First-principles data

the reaction MoH2Cp2* → MoH2(cyclo[CCHCHCHCH])(Cp)* + H* on Mo(110) precovered with 10.3 CO per nm² (supercell area of 1.75 nm²) was studied in r2SCAN+rVV10//rev-vdW-DF2 (remark: the same calculation in rev-vdW-DF2 missed its lab check on clean surfaces' barriers; an adsorbate's ring lies on the surface, and has nearly left its metal; an adsorbed state may be short-lived; the barrier may be far too high, as the path may not begin at the reactant's lowest pose), where its reaction barrier measured from the adsorbed reactant equals 1.26 eV.
Within rev-vdW-DF2, Ir(CH<sub>2</sub>CHCH<sub>2</sub>)<sub>3</sub>* → Ir(CH<sub>2</sub>CHCH<sub>2</sub>)<sub>2</sub>* + CH<sub>2</sub>CHCH<sub>2</sub>* on CO/Ir(211) (CO precoverage = 7.7 nm⁻²) (supercell area of 1.82 nm²) (remark: this method missed its lab check on clean surfaces' barriers) is found to have a reaction barrier measured from the adsorbed reactant of 0.37 eV and a ΔE<sub>TS</sub> relative to the clean surface (gas-phase reference for both) of 3.18 eV.
the reaction Rh(acac)(cod)* → Rh(acac)* + cod* on Rh(111) precovered with 5.7 NH per nm² (1.57 nm² cell, acac: acetylacetonate, cod: 1,5-cyclooctadiene) was studied in r2SCAN+rVV10//rev-vdW-DF2 (remark: the same calculation in rev-vdW-DF2 missed its lab check on clean surfaces' barriers; only an estimate, as no saddle converged; the slab's lower magnetic state isn't used), where its reaction barrier measured from the adsorbed reactant equals 1.97 eV.
Within optB88-vdW//rev-vdW-DF2, the reaction HCl* → Cl* + H* on Al-terminated Al<sub>3</sub>Ti(110) precovered with 11.4 Cl per nm² (supercell area of 1.4 nm²) (remark: the same calculation in rev-vdW-DF2 missed its lab check on clean surfaces' barriers; the surface itself rearranges; the layer rearranges into a lower form than its reference; an adsorbed state may be short-lived; the layer has a lower arrangement that the search missed; counts from the reactant's rearranged layer; the top may be too high, as its layer is in a higher form than the reactant's; may include a further rebuilding of the surface) is found to have a reaction barrier measured from the adsorbed reactant of 0.57 eV and an E<sub>TS</sub> − E(separately adsorbed products) of 1.33 eV.
the reaction Ni(dmap)2* → Ni(dmap)* + dmap* on Ni/Si-terminated NiSi(010) (axes b < a < c) (dmap: 1-dimethylamino-2-propoxide) was studied in optB88-vdW//rev-vdW-DF2 (remark: the same calculation in rev-vdW-DF2 missed its lab check), where its reaction barrier measured from the adsorbed reactant equals 0.05 eV and its transition-state energy referenced to the vapor-phase reactant equals -3.76 eV.
Within RPBE//rev-vdW-DF2, the reaction Mo(CO)₆* → Mo(CO)₅* + CO* on Si-terminated tetragonal MoSi₂(112) precovered with 4.8 CH₃ per nm² (supercell area of 1.65 nm²) (remark: the surface itself rearranges; the layer rearranges into a higher form than its reference, and a lower one may exist; the reactant is unbound in this method, so this means little) is found to have a reaction barrier measured from the adsorbed reactant of 4.79 eV.
Within RPBE//rev-vdW-DF2, the reaction Ru(chd)(CO)3* → Ru(CO)3* + chd* on Ru(10-15) precovered with 11.8 H per nm² (1.69 nm² cell, chd: 1,3-cyclohexadiene) (remark: an adsorbed state may be short-lived; DFT didn't follow the whole path; the reactant is unbound in this method, so this means little) is found to have a reaction barrier measured from the adsorbed reactant of 0.99 eV.
Within r2SCAN+rVV10//rev-vdW-DF2, WOCl<sub>4</sub>* → WCl<sub>4</sub>* + O* on Cl-precovered, Si-terminated tetragonal WSi<sub>2</sub>(112) (6.4 Cl/nm²) (supercell area of 1.24 nm²) (remark: the same calculation in rev-vdW-DF2 missed its lab check on clean surfaces' barriers; the surface itself rearranges; the layer has a lower arrangement that the search missed; the saddle has no imaginary mode on a rigid slab; the layer rearranges into a higher form than its reference, and a lower one may exist; may include a further rebuilding of the surface; DFT didn't follow the whole path; the saddle is mainly another motion than the bond's breaking) is found to have a reaction barrier measured from the adsorbed reactant of 1.33 eV.